Calculated properties

Within rev-vdW-DF2//r2SCAN+rVV10, the reaction C2H5* → C2H5(g) (desorption of a radical) at a surface N atom on H/InN(000-1), with the reaction site excluded from the H coverage (fractional H surface coverage 0.75, N-H at a neighbouring site, slab supercell with 1.30 nm² surface area per side) (remark: not checked against measurements) is found to have a desorption energy of 3.73 eV.
The reaction Cl* → Cl(g) (desorption of a radical) at a surface C atom on otherwise H-terminated diamond (110) surface (neighbouring C capped by H, 1.07 nm² simulation cell) was studied in rev-vdW-DF2//r2SCAN+rVV10 (remark: not checked against measurements), where its desorption energy equals 3.27 eV.